Computed values

- N-melilite (Y$_{2}$Si$_{3}$O$_{3}$N$_{4}$): r²SCAN valence-band separation E$_{v1}$ − E$_{v2}$ 0.39 eV
- C$_{13}$H$_{9}$BrN$_{2}$ (No. 2): r2SCAN+rVV10 valence-band separation E$_{v1}$ − E$_{v2}$ 0.01 eV
- C$_{10}$H$_{8}$F$_{3}$LiN$_{4}$O (No. 2): r2SCAN+rVV10 valence-band separation E$_{v1}$ − E$_{v2}$ 0.00 eV
- Rb2Ca2US6 (C2/m): r2SCAN+rVV10 valence-band separation E$_{v1}$ − E$_{v2}$ 0.20 eV